DFT results

At the r²SCAN level, a Ge2Ir(001) slab [#12] (outermost layer Ge, subsurface Ir) shows a tensile surface stress averaged over directions of 2.4 N/m.
According to r²SCAN, the (1-21) surface of Pd13Ge2 [P-1] (ending in Pd13Ge2 over Pd13Ge2) has a tensile surface stress averaged over directions of 2.7 N/m.
According to r²SCAN, an AuMnSn(100) slab [#216] (outermost layer a half layer of Au, subsurface MnSn) has a tensile surface stress averaged over directions of 0.4 N/m.
At the r²SCAN level, a CoFe(111) slab [#227] (outermost layer Fe, subsurface Co) shows a tensile surface stress averaged over directions of 2.4 N/m.
According to r²SCAN, the (010) surface of V2W2Mo3 [C2/m] (ending in V2W2Mo3 over V2W2Mo3) has a tensile surface stress averaged over directions of 3.8 N/m.
At the r²SCAN level, an Ir3Si2(0001) slab [#164] (outermost layer Ir, subsurface Si) shows a tensile surface stress averaged over directions of -2.4 N/m.
At the r2SCAN+rVV10 level, a BaCaS4Si(10-1) slab [#11] (outermost layer Ca, subsurface 3 S) shows a tensile surface stress averaged over directions of 0.3 N/m.
According to r²SCAN, an AuF6Ru(11-20) slab [#148] (outermost layer F, subsurface F) has a tensile surface stress averaged over directions of 0.4 N/m.
According to r²SCAN, a BaLa2MnS5(102) slab [#140] (outermost layer La, subsurface S) has a tensile surface stress averaged over directions of 0.3 N/m.
At the r2SCAN+rVV10 level, a CrHgO6Pb2(010) slab [#2] (outermost layer O, subsurface O and CrO) shows a tensile surface stress averaged over directions of 0.1 N/m.
At the r2SCAN+rVV10 level, a rock-salt PbPo(111) slab (outermost layer a half layer of Pb, subsurface Po) shows a tensile surface stress averaged over directions of 0.4 N/m.
According to r²SCAN, the (111) surface of B2 TiRh [Pm-3m] (ending in half a plane of Ti over Rh) has a tensile surface stress averaged over directions of 1.9 N/m.
According to r²SCAN, the (101) surface of LaRhIn5 [P4/mmm] (ending in half a plane of La over In) has a tensile surface stress averaged over directions of 1.5 N/m.
According to r²SCAN, a Hf3N4(001) slab [#12] (outermost layer N, subsurface Hf) has a tensile surface stress averaged over directions of -0.7 N/m.
At the r²SCAN level, the (001) surface of Ru2Ge3 [P-4c2] (ending in half a plane of Ru over 2 Ge) shows a tensile surface stress averaged over directions of -0.6 N/m.
According to r²SCAN, a D023 MnPd3(101) slab (outermost layer a half layer of Pd, subsurface Mn, Pd and Pd) has a tensile surface stress averaged over directions of 1.5 N/m.
According to r2SCAN+rVV10, an AlBiS3(001) slab [#14] (outermost layer Bi, subsurface S and S) has a tensile surface stress averaged over directions of 0.2 N/m.
At the r²SCAN level, a CdNi4Pr(100) slab [#216] (outermost layer a half layer of Pr, subsurface 2 Ni) shows a tensile surface stress averaged over directions of 2.5 N/m.
According to r²SCAN, a GeS2Sc4(130) slab [#63] (outermost layer ScGe, subsurface 2 Sc) has a tensile surface stress averaged over directions of 1.3 N/m.
At the r²SCAN level, an Al4C6Hf3(0001) slab [#166] (outermost layer Al, subsurface C) shows a tensile surface stress averaged over directions of 2.5 N/m.
According to r²SCAN, the (101) surface of YbPdGa [Pnma] (ending in YbPd over Yb) has a tensile surface stress averaged over directions of 0.6 N/m.
At the r²SCAN level, an Au2In(101) slab [#139] (outermost layer a half layer of In, subsurface Au) shows a tensile surface stress averaged over directions of 1.1 N/m.
At the r²SCAN level, a Ga3Ni2(10-10) slab [#164] (outermost layer a half layer of Ga, subsurface NiGa) shows a tensile surface stress averaged over directions of 1.2 N/m.
At the r²SCAN level, a Ge2HoPd2(103) slab [#139] (outermost layer Pd, subsurface Ge) shows a tensile surface stress averaged over directions of 1.6 N/m.